When an O atom (bonded to C, and to Zr of the surface; one of 2 alike) of intact adsorbed CO2 on hydroxyl-covered monoclinic ZrO2(-111) with a bridging OH density of 4.5 × 10¹⁴ cm⁻² (coverage 0.75 per nm²) is calculated with PBEsol ΔSCF on r2SCAN+rVV10 geometries (remark: not checked against measurements; a bond of the surface opens), the O 1s core-electron binding energy shift (ΔCEBE) relative to O bound to C in an isolated CO2 molecule is -4.84 eV.

We ran r2SCAN ΔSCF on HSE06+D3(BJ) geometries on an O atom (bonded to 2 Si at 1.62 Å with an angle of 129°; 5.3 Å from the defect's centre; 6.3 Å into the amorphous SiO2 from the interface) at an O vacancy (charge 0; 2.7 Å into the amorphous SiO2 from the interface) in a stack of amorphous SiO2/monolayer MoS2 stack (remark: atoms' shifts narrowly missed their lab check; one small model of the interface) and found that its O 1s CLS vs. mean BE inside defect-free a-SiO2 is -0.15 eV.

We ran HSE06 ΔSCF on an O atom (bonded to 2 Si at 1.66 to 1.85 Å and 1 Ga at 1.93 Å; 4.0 Å from the defect's centre; 0.5 Å into the amorphous SiO2 from the interface) at an O vacancy (charge +2; 1.4 Å into the amorphous SiO2 from the interface) in a stack of SiO2-covered GaN(1-100) (remark: atoms' shifts narrowly missed their lab check; one small model of the interface; not converged with the cell's size) and found that its O 1s core-level shift relative to the same atom in the defect-free structure is 2.89 eV.

We ran HSE06 ΔSCF on r2SCAN geometries on an O atom (neighbours Zn at 1.80 Å (which has 3 O), Ga at 1.91 Å (4 O), Zn at 2.08 Å (4 O); 2.21 Å from the defect) at an O vacancy (charge +2; the missing O was bonded to 1 Ga and 3 Zn; nearest metals Ga at 2.0 Å, Zn at 2.1 Å, Zn at 2.6 Å, Zn at 2.7 Å and Ga at 3.2 Å) in gallium zinc oxide (amorphous, 1 Ga per 5 Zn) (remark: not checked against measurements; a learned potential made the glass; without the cell's charged background, about 0.2 eV higher per unit of positive charge) and found that its core-electron binding energy shift ΔCEBE of O 1s from the O mean in the defect-free film is 0.96 eV.

When an O atom (bonded to 1 H at 0.96 Å and 1 Si at 1.64 Å with an angle of 114°; bonded to the added H; 1.7 Å into the amorphous SiO2 from the interface) at interstitial H (charge 0; spin moment 1 μB; 1.8 Å into the amorphous SiO2 from the interface) in a stack of SiO2/4H-SiC(1-100) stack is calculated with HSE06 ΔSCF (remark: atoms' shifts narrowly missed their lab check; one small model of the interface; the mean of any spin-split line; its carriers may lie in a trap of the stack's own; the H stays a proton, with its electrons on the stack's own atoms), the O 1s core-level shift relative to the same atom in the defect-free structure is 0.17 eV.

We ran HSE06 ΔSCF on an O atom (bonded to 3 Zr at 2.02 to 2.28 Å; 4.1 Å from the defect's centre; 5.0 Å into the amorphous ZrO2 from the other interface) at interstitial H (charge -1; 5.2 Å into the amorphous ZrO2 from the interface) in a stack of amorphous ZrO2 on amorphous Al2O3 (remark: atoms' shifts narrowly missed their lab check; one small model of the interface; includes a wider rearrangement of the stack) and found that its O 1s core-level shift relative to the same atom in the defect-free structure is -0.33 eV.

We ran HSE06 ΔSCF on r2SCAN+rVV10 geometries on an O atom (bonded to H and C, and to Hf of the surface; donating an H bond to O) of intact adsorbed iPrOH on clean monoclinic HfO2(001) slab (coverage 0.95 per nm²) (remark: not checked against measurements; the surface is metastable, as it has a lower form; at best metastable, as a reacted form is lower; a bond of the surface opens) and found that its ΔEB(O 1s) relative to O bonded to H and C in the free 2-propanol molecule is 0.39 eV.

We ran HSE06 ΔSCF on an O atom (bonded to 2 Al at 1.85 to 1.94 Å, 1 Hf at 2.29 Å and 1 Zr at 2.34 Å; 2.4 Å from the defect's centre; 0.3 Å into the amorphous Al2O3 from the interface) at an O vacancy (charge 0; at the interface) in a stack of amorphous Al2O3 with an orthorhombic Hf0.5Zr0.5O2(100) overlayer (remark: atoms' shifts narrowly missed their lab check; one small model of the interface; the alloy is an ordered stand-in; includes this model's interface dipole) and found that its O 1s core-level binding energy shift, referenced to the mean line inside orthorhombic Hf0.5Zr0.5O2 without the defect is 0.24 eV.

When an O atom (of a hydroxyl; neighbours Zn at 2.17 Å (which has 5 O), In at 2.19 Å (5 O), In at 2.34 Å (6 O); H at 0.969 Å; 0.97 Å from the defect) at interstitial H (charge +1; as a hydroxyl; nearest metals Zn at 2.5 Å, In at 2.6 Å, In at 2.6 Å, In at 3.0 Å and Zn at 3.2 Å) in indium zinc oxide (amorphous, 5 In per 1 Zn) is calculated with r2SCAN ΔSCF (remark: a learned potential made the glass; without the cell's charged background, about 0.2 eV higher per unit of positive charge), the core-electron binding energy shift ΔCEBE of O 1s from the O mean in the defect-free film is 2.17 eV.

When the Sr_La-V_O complex in A-type La2O3 (charge +1, on the O site with 4 La at 2.37 to 2.45 Å, atom: O with 6 La at 2.51 to 2.83 Å, 5.0 Å from the defect) is calculated with HSE06 ΔSCF on r2SCAN geometries (remark: such values missed their lab check), the ΔEB(O 1s) relative to the same site in the perfect lattice is 0.26 eV and the O 1s XPS chemical shift vs. the mean of all oxygen sites in the defect-free crystal is 0.00 eV.

When an O atom (bonded to 4 Al at 1.84 to 2.15 Å; 2.8 Å from the defect's centre; 3.2 Å into the amorphous Al2O3 from the interface) at In on Al's site (charge 0; 1.4 Å into the amorphous Al2O3 from the interface) in a stack of Al2O3 on InGaZnO4 (both amorphous) is calculated with r2SCAN ΔSCF on HSE06 geometries (remark: atoms' shifts narrowly missed their lab check; one small model of the interface; includes a wider rearrangement of the stack; atoms move off their sites), the O 1s core-level shift relative to the same atom in the defect-free structure is 0.29 eV.

We ran r2SCAN ΔSCF on r2SCAN+rVV10 geometries on an O atom (in C4H12NO3Si; bonded to 2 O) of the adsorbed product of the step O-SiMe2(NMe2)* + O3 → O-SiMe(NMe2)(OOOMe)* (earlier: SiMe2(NMe2)2 binds at O-H and loses NMe2 as HNMe2) on α-cristobalite SiO2(101) slab with single (Q3) silanols at a coverage of 4.9 nm⁻² (coverage 0.61 per nm²) (remark: not checked against measurements; the product may have lower forms; less sure, as electrons probably drifted into a level that the hole pulls down) and found that its O 1s core-level shift relative to O bonded to 2 O in gas-phase O3 is -7.31 eV and its core-hole screening contribution to the O 1s shift relative to O bonded to 2 O in the gas-phase O3 molecule is -2.48 eV.

When an O atom (neighbours Ga at 1.88 Å (which has 5 O), Ga at 2.08 Å (5 O), In at 2.17 Å (5 O), In at 2.34 Å (5 O); 1.56 Å from the defect) at an O vacancy (charge +2; the missing O was bonded to 2 In and 1 Ga; nearest metals Ga at 2.0 Å, In at 2.1 Å, In at 2.5 Å, In at 3.0 Å and In at 3.2 Å) in amorphous In-Ga oxide (In:Ga = 1:2) is calculated with r2SCAN ΔSCF (remark: not checked against measurements; a learned potential made the glass; without the cell's charged background, about 0.2 eV higher per unit of positive charge), the core-electron binding energy shift ΔCEBE of O 1s from the O mean in the defect-free film is 0.52 eV.

When an O atom (bonded to 2 Si at 1.63 to 1.64 Å with an angle of 151°; 2.0 Å from the defect's centre; 0.1 Å into the Si from the Si/SiO2 interface at the channel's lower face) at a Si dangling bond (backed by two Si and one O) with added F (charge 0; at the Si/SiO2 interface at the channel's lower face) in a stack of HfO2/SiO2/Si(001) stack (model 2) is calculated with PBEsol ΔSCF on HSE06 geometries (remark: atoms' shifts narrowly missed their lab check; one small model of the interface; includes this model's interface dipole), the O 1s core-level shift (CLS) referenced to the mean binding energy within the a-SiO2 on the channel's upper side in the absence of the defect is -1.20 eV, the initial-state ΔEB of O 1s relative to the mean line in amorphous SiO2 on the channel's upper surface without the defect is -0.24 eV and the final-state effect on the O 1s core-level shift relative to the mean O 1s line of pristine amorphous SiO2 on the channel's upper face is -0.96 eV.

When an O atom (in CH2O2; bonded to C, and to Si of the surface) of reacted HCOOH (inserted into a surface Si-Si bond) on Si(100)-(2×1) with two F atoms per dimer, one at each end (coverage 0.85 per nm²) is calculated with PBEsol ΔSCF on r2SCAN+rVV10 geometries (remark: not checked against measurements; other products may be lower), the O 1s core-electron binding energy shift (ΔCEBE) relative to O bound to C in an isolated HCOOH molecule is -0.75 eV.

When F on O's site next to a vacancy of O in ZrSiO4 (space group I41/amd) (charge +3, atom: O with 2 Si at 1.69 to 1.72 Å and 2 Zr at 2.38 to 2.53 Å, 1.7 Å from the defect) is calculated with HSE06 ΔSCF on r2SCAN geometries (remark: such values missed their lab check), the ΔEB(O 1s) relative to the perfect crystal is 2.96 eV.

We ran HSE06 ΔSCF on an O atom (bonded to 1 Al at 1.74 Å and 2 Hf at 2.09 to 2.35 Å; 3.0 Å from the defect's centre; 0.2 Å into the amorphous HfO2 from the interface) at an O vacancy with added H (charge +1; 0.5 Å into the amorphous HfO2 from the interface) in a stack of HfO2 on Al2O3 (both amorphous) (remark: atoms' shifts narrowly missed their lab check; one small model of the interface; includes a wider rearrangement of the stack; atoms move off their sites) and found that its O 1s core-level shift relative to the same atom in the defect-free structure is -0.44 eV.

When an O atom (of a hydroxyl; neighbours Zn at 1.92 Å (which has 3 O), Zn at 2.06 Å (4 O), Ga at 2.22 Å (6 O); H at 0.968 Å; 0.97 Å from the defect) at an O vacancy holding two H (charge +2; as one H on metal and a hydroxyl; the missing O was bonded to 1 In, 1 Ga and 2 Zn; nearest metals Zn at 1.9 Å, Zn at 2.0 Å, Ga at 2.2 Å, In at 2.4 Å and Ga at 3.5 Å) in amorphous multicomponent oxide with In, Ga and Zn cations in a mole ratio of 1:4:1 is calculated with r2SCAN ΔSCF (remark: a learned potential made the glass; the structure isn't a minimum in HSE06; without the cell's charged background, about 0.2 eV higher per unit of positive charge), the core-electron binding energy shift ΔCEBE of O 1s from the O mean in the defect-free film is 1.54 eV.

We ran PBEsol ΔSCF on HSE06 geometries on an O atom (bonded to 1 H at 0.99 Å and 2 Si at 1.79 to 1.80 Å; bonded to the added H; at the Si/SiO2 interface at the channel's upper face) at interstitial H (charge +1; 1.0 Å into the amorphous SiO2 from the Si/SiO2 interface at the channel's upper face) in a stack of ZrO2/SiO2/Si(001) (remark: atoms' shifts narrowly missed their lab check; one small model of the interface) and found that its O 1s core-level shift relative to the same atom in the defect-free structure is 2.57 eV, its initial-state part of the defect-induced O 1s BE shift (same atom, with vs. without the defect) is 2.30 eV and its contribution of final-state screening to the oxygen 1s XPS shift compared with the same atom without the defect is 0.27 eV.

We ran r2SCAN ΔSCF on an O atom (bonded to 4 Hf at 2.11 to 2.32 Å; 2.5 Å from the defect's centre; 3.5 Å into the amorphous HfO2 from the electrode's outer plane) at H on O's site (1.3 Å outside the electrode's outer plane) in a stack of W(110)/a-HfO2/W(110) MIM structure with 6.2 added oxygen atoms per nm² (remark: atoms' shifts narrowly missed their lab check; one small model of the interface; the stack has a lower, rebuilt form; the shift's zero is unsure by a few tenths of an eV) and found that its O 1s core-level shift (CLS) referenced to the average binding energy 3 to 5.5 Å from the metal in amorphous HfO2 with the defect absent is 0.05 eV.

When an O atom (bonded to 2 Hf at 1.94 to 1.96 Å with an angle of 136°; 2.5 Å from the defect's centre; 7.0 Å into the amorphous HfO2 from the other interface) at an O vacancy (charge +2; 6.6 Å into the amorphous HfO2 from the interface) in a stack of HfO2/Si(001) interface is calculated with r2SCAN ΔSCF on HSE06 geometries (remark: atoms' shifts narrowly missed their lab check; one small model of the interface), the O 1s core-level shift relative to the same atom in the defect-free structure is 0.27 eV.

We ran LAK ΔSCF on r2SCAN geometries on an O atom (neighbours Ga at 1.79 Å (which has 4 O), In at 2.03 Å (4 O), Zn at 2.12 Å (4 O); 2.84 Å from the defect) at interstitial H (charge -1; as H on metal; nearest metals Ga at 1.7 Å, In at 2.1 Å, Zn at 3.5 Å, Ga at 3.6 Å and Ga at 3.8 Å) in amorphous multicomponent oxide with In, Ga and Zn cations in a mole ratio of 1:2:1 (remark: not checked against measurements; a learned potential made the glass; usually not the lowest form at this charge; includes a lasting rearrangement of the glass; without the cell's charged background, about 0.2 eV higher per unit of positive charge) and found that its core-electron binding energy shift ΔCEBE of O 1s from the O mean in the defect-free film is -0.44 eV.

We ran HSE06 ΔSCF on r2SCAN geometries on an O atom (neighbours Ga at 1.83 Å (which has 4 O), Zn at 1.91 Å (3 O), Ga at 1.99 Å (5 O); 2.87 Å from the defect) at an O vacancy holding one H (charge +1; as H on metal; the missing O was bonded to 2 Ga and 1 Zn; nearest metals Ga at 2.0 Å, Ga at 2.0 Å, Zn at 2.6 Å, Ga at 3.1 Å and Ga at 3.3 Å) in gallium zinc oxide (amorphous, 5 Ga per 1 Zn) (remark: not checked against measurements; a learned potential made the glass; without the cell's charged background, about 0.2 eV higher per unit of positive charge) and found that its core-electron binding energy shift ΔCEBE of O 1s from the O mean in the defect-free film is 0.22 eV.

We ran HSE06 ΔSCF on r2SCAN geometries on an O atom (of a hydroxyl; neighbours Ga at 1.98 Å (which has 5 O), In at 2.11 Å (4 O); H at 0.984 Å; 0.98 Å from the defect) at interstitial H (charge -1; as a hydroxyl; nearest metals Ga at 2.4 Å, In at 2.6 Å, Ga at 2.6 Å, Ga at 2.9 Å and In at 3.2 Å) in indium gallium oxide (amorphous, 1 In per 5 Ga) (remark: a learned potential made the glass; metals trap two of the electrons, and in HSE06 such forms are almost never as stable as charge +1; includes a lasting rearrangement of the glass; without the cell's charged background, about 0.2 eV higher per unit of positive charge) and found that its core-electron binding energy shift ΔCEBE of O 1s from the O mean in the defect-free film is 0.14 eV.